DFT results

Compound & Symmetry & System & Functional & Remark & Result \\
\hline
Hf3Si2 & P4/mbm & Lu replacing Hf (Lu_Hf) (4-fold site), 1 in 24 & PBEsol & - & density of states within about 0.4 eV of the Fermi energy 0.668 states/eV per atom \\
Ca2MgCu3As4 & C222 & Ag replacing Cu (Ag_Cu) (4-fold site), 1 in 9 & PBEsol & - & density of states within about 0.4 eV of the Fermi energy 0.133 states/eV per atom \\
Ag2CuAl2 & R3m & neutral antisite Ag on the Cu sublattice (Ag_Cu), 35-atom cell & r2SCAN & - & density of states within about 0.4 eV of the Fermi energy 0.276 states/eV per atom \\
Mg2YAu & F-43m & neutral vacancy on the Y sublattice (V_Y), 32-atom cell & r2SCAN & - & density of states within about 0.4 eV of the Fermi energy 0.555 states/eV per atom \\
WTiMo2S8 & P3m1 & Cr substituting for Mo (site 1 of 2), 1 in 6 & PBEsol & - & density of states within about 0.4 eV of the Fermi energy 0.140 states/eV per atom \\
Hf6NbC4N3 & Cm & - & r2SCAN+D3(BJ)-ATM & - & density of states within about 0.4 eV of the Fermi energy 0.200 states/eV per atom \\
LaPd8Ni4 & I4/mmm & - & r2SCAN & - & density of states within about 0.4 eV of the Fermi energy 0.886 states/eV per atom; degree of spin polarisation around EF -62.30 %; maximum site-projected spin moment 0.969 μ_B \\
Ti2Sn & P63/mmc & Li replacing Sn (Li_Sn), 1 in 12 & r2SCAN & - & density of states within about 0.4 eV of the Fermi energy 0.864 states/eV per atom \\
NbPd9Ag2 & P4/mmm & - & HISS & - & density of states within about 0.4 eV of the Fermi energy 0.434 states/eV per atom \\
Zn4Ga5Al2 & C2/m & - & r2SCAN & - & density of states within about 0.4 eV of the Fermi energy 0.324 states/eV per atom \\
TaNb14Mo & P4/mmm & neutral Nb vacancy (site 4 of 5), 32-atom cell & HSE06 & - & density of states within about 0.4 eV of the Fermi energy 1.003 states/eV per atom \\
Ca2Pt2Ge & Fdd2 & neutral vacancy on the Ge sublattice (V_Ge), 30-atom cell & HSE12 & - & density of states within about 0.4 eV of the Fermi energy 0.262 states/eV per atom \\
hexagonal close-packed Al & - & Nb at a substitutional site (Nb_Al), 5.56% Nb & LAK & doubtful: the k-mesh, or the interpolation on it, may be too coarse & density of states within about 0.4 eV of the Fermi energy 0.389 states/eV per atom \\
Ni3In & P63/mmc & - & r2SCAN & - & density of states within about 0.4 eV of the Fermi energy 0.854 states/eV per atom; maximum site-projected spin moment 0.267 μ_B \\
Hf6CrPb2 & P-62m & - & PBEsol & - & density of states within about 0.4 eV of the Fermi energy 0.841 states/eV per atom \\
Pt3Ag3Te8 & R-3m & neutral antisite Te on the Ag sublattice (Te_Ag) (6-fold site), 28-atom cell & r2SCAN & - & density of states within about 0.4 eV of the Fermi energy 0.438 states/eV per atom \\
Nb6MnRh & Pm-3 & - & MS-B86bl & - & density of states within about 0.4 eV of the Fermi energy 0.877 states/eV per atom \\
La2Pd4Ge3As & P4mm & neutral antisite As on the Ge sublattice (As_Ge) (site 3 of 3), 30-atom cell & r2SCAN & - & density of states within about 0.4 eV of the Fermi energy 0.467 states/eV per atom \\
Hf6PtBi & Pm-3 & - & WC & - & density of states within about 0.4 eV of the Fermi energy 0.879 states/eV per atom \\
Ir3Ni5Si8 & Cm & neutral vacancy on the Ni sublattice (V_Ni) (next to 2 Ir, 2 Ni and 6 Si), 32-atom cell & r2SCAN+rVV10 & - & density of states within about 0.4 eV of the Fermi energy 0.235 states/eV per atom \\
WRhCo2 & Amm2 & neutral antisite Rh on the W sublattice (Rh_W) (site 1 of 2), 32-atom cell & r2SCAN & - & density of states within about 0.4 eV of the Fermi energy 0.670 states/eV per atom; degree of spin polarisation around EF -5.92 %; total spin magnetic moment of the cell 18.05 μ_B; maximum site-projected spin moment 1.488 μ_B \\
CoNi2Sn4 & R-3m & Al replacing Ni (Al_Ni), 12.5% Al & rev-vdW-DF2 & - & density of states within about 0.4 eV of the Fermi energy 0.541 states/eV per atom \\
BaLaSb & I4/mmm & Sn substituting for Sb, 1 in 10 & SCAN+rVV10 & - & density of states within about 0.4 eV of the Fermi energy 0.992 states/eV per atom \\
Ni5Au & Cmmm & - & PBEsol & - & density of states within about 0.4 eV of the Fermi energy 1.510 states/eV per atom; degree of spin polarisation around EF -61.76 %; GH 85.01 GPa; VRH Young's modulus 225.5 GPa; maximum site-projected spin moment 0.604 μ_B; ν (Hill average) 0.326 \\